Li<sub>3</sub>Tl<sub>3</sub>MnCl<sub>8</sub> (R-3m) was studied in r²SCAN+U+rVV10, where its electron mass (in the ab plane) equals 0.41 m_e and its electron mass (along c) equals 0.51 m_e.
Within DFT (r2SCAN), V2MoGe (P42/mmc) is found to have a plasma frequency of 2.34 eV, a rms Fermi velocity of 2.74 ×10⁵ m/s, a resistivity times mean free path of 27.6 ×10⁻¹⁶ Ω m², a lowest plasma frequency of 2.24 eV, a highest plasma frequency of 2.53 eV and a resistivity times mean free path along best axis of 24.8 ×10⁻¹⁶ Ω m².
Pd4AuSb (C2/m) was studied in DFT (r2SCAN), where its unscreened plasma energy of free electrons equals 5.26 eV, its least unscreened plasma energy over polarisations equals 4.27 eV, its plasmonic quality −ε1/ε2 at 633 nm equals 0.53, its sunlight absorbed by an opaque piece equals 34 %, its daylight through a 10 nm film equals 29 % and its width of hyperbolic range equals 0.00 eV.
NaTlReCl6 (P-31c) was studied in r²SCAN+rVV10, where its volume equals 28.5 Å³/atom.
Hf6PtSe2 (P-62m) was studied in DFT (r2SCAN), where its formation energy equals -0.75 eV/atom.
Sc<sub>2</sub>PdPtSb<sub>2</sub> (Pm) was studied in DFT (r2SCAN), where its nearest neighbours (Pd–Sb) equals 2.73 Å, its nearest neighbours (Pt–Sb) equals 2.74 Å, its nearest neighbours (Sc–Pd) equals 2.74 Å and its nearest neighbours (Sc–Pt) equals 2.74 Å.
Within DFT (r2SCAN), Sc4PdPt2Au (R-3m) is found to have a shear modulus of 42.3 GPa, a Young's modulus of 115 GPa, a Poisson ratio of 0.36, a density of 9.98 g/cm³, a hydrostatic bulk modulus of 133 GPa and a universal anisotropy index of 0.05.
Within DFT (r2SCAN), Sc<sub>3</sub>AuAl<sub>3</sub>Si<sub>2</sub> (P-62m) is found to have an electrons per atom (filled shells, Sc 3d) of 2.0, a band centre from the Fermi level (filled shells, Sc 3d) of -2.37 eV, an electrons per atom (filled shells, Au 5d) of 9.5, a band centre from the Fermi level (filled shells, Au 5d) of -6.71 eV, an electrons per atom (filled shells, Al 3p) of 2.4 and a band centre from the Fermi level (filled shells, Al 3p) of -4.35 eV.
Within DFT (r2SCAN), Zr5VSb2 (I4/mcm) (remark: metallic, and in good metals electrons carry most of the heat) is found to have a bulk over shear modulus of 2.01, a longitudinal sound speed of 4.94 km/s, a transverse sound speed of 2.70 km/s, a mean sound speed of 3.01 km/s, a Debye temperature of 321 K and a minimum lattice thermal conductivity of 0.74 W/(m K).
Within GW (G0W0@r²SCAN), double perovskite Ba<sub>2</sub>CaTeO<sub>6</sub> is found to have a calculated least direct gap of 5.99 eV, a quasiparticle weight at valence top of 0.78, a quasiparticle weight at conduction bottom of 0.83, a calculated band gap with spin-orbit coupling of 5.99 eV and a calculated least direct gap with spin-orbit coupling of 5.99 eV.
indium monobismuthide (I4/m) was studied in r²SCAN+rVV10, where its states at Fermi level with spin-orbit coupling equals 0.49 per eV per atom.
LaIn<sub>4</sub>SnS<sub>8</sub> (R3m) was studied in r²SCAN+rVV10, where its mean Bader charge (La) equals 1.99 e, its mean Bader charge (In) equals 1.32 e, its mean Bader charge (Sn) equals 1.04 e and its mean Bader charge (S) equals -1.04 e.
Within DFT (r2SCAN), AgZn<sub>2</sub>F<sub>6</sub> (C2/m) is found to have a Curie Weiss temperature of -29 K.
Within DFT (r2SCAN), Pd<sub>6</sub>Zn<sub>5</sub>Sb (Cmmm) is found to have a width of hyperbolic range of 0.00 eV and a mean interband ε2 from 800 to 2500 nm of 41.
SrAu3Al3 (Pmmn) was studied in DFT (r2SCAN), where its field gradient Vzz (Sr) equals -1.69 ×10²¹ V/m², its field gradient's asymmetry (Sr) equals 0.93, its quadrupole coupling size (Sr) equals 12.4 MHz and its highest NQR line (Sr) equals 1.92 MHz.
Within DFT (r2SCAN), Pt2InSn (Pmmn) (remark: metallic, and in good metals electrons carry most of the heat) is found to have a bulk over shear modulus of 3.40, a longitudinal sound speed of 3.88 km/s, a transverse sound speed of 1.78 km/s, a mean sound speed of 2.01 km/s, a Debye temperature of 219 K and a minimum lattice thermal conductivity of 0.56 W/(m K).
Within DFT (r2SCAN), Sc2PtCuGa4 (Amm2) is found to have a plasma frequency of 3.37 eV, a rms Fermi velocity of 4.82 ×10⁵ m/s, a resistivity times mean free path of 23.8 ×10⁻¹⁶ Ω m², a lowest plasma frequency of 2.35 eV, a highest plasma frequency of 3.94 eV and a resistivity times mean free path along best axis of 17.7 ×10⁻¹⁶ Ω m².
Within r²SCAN+rVV10, Na<sub>3</sub>ThPu<sub>2</sub>Se<sub>6</sub> (C2/m) is found to have a site moments (Th) of 0.07 μB and a site moments (Pu) of 5.11 μB.
lanthanum dimolybdate (P1) was studied in DFT (r2SCAN), where its electrons per atom (filled shells, La 5d) equals 1.0, its band centre from the valence band top (filled shells, La 5d) equals -2.88 eV, its electrons per atom (filled shells, La 4f) equals 0.2, its band centre from the valence band top (filled shells, La 4f) equals -1.78 eV, its electrons per atom (filled shells, Mo 4d) equals 3.4 and its band centre from the valence band top (filled shells, Mo 4d) equals -4.16 eV.
Within DFT (r2SCAN), Ba<sub>5</sub>Ca<sub>2</sub> (C2/c) is found to have an electrons per atom (filled shells, Ba 5p) of 6.0 and a band centre from the Fermi level (filled shells, Ba 5p) of -14.63 eV.
Within r²SCAN+rVV10, K<sub>2</sub>AgPaSe<sub>4</sub> (P2/m) is found to have a nearest neighbours (Pa–Se) of 2.71 Å, a nearest neighbours (Ag–Se) of 2.88 Å and a nearest neighbours (K–Se) of 3.18 Å.
NaSn<sub>5</sub> (P-42<sub>1</sub>m) was studied in DFT (r2SCAN), where its mean Bader basin volume (Na) equals 10.6 Å³ and its mean Bader basin volume (Sn) equals 33.9 Å³.
Within DFT (r2SCAN), CaAg<sub>4</sub>Au<sub>8</sub> (I4/mmm) is found to have a permittivity at 633 nm (ε1) of -15 and a permittivity at 633 nm (ε2) of 8.2.
Ta4ZnSiC2 (P-6m2) was studied in DFT (r2SCAN), where its mean Bader charge (Ta) equals 1.42 e, its mean Bader charge (Zn) equals -0.65 e, its mean Bader charge (Si) equals -0.99 e and its mean Bader charge (C) equals -2.02 e.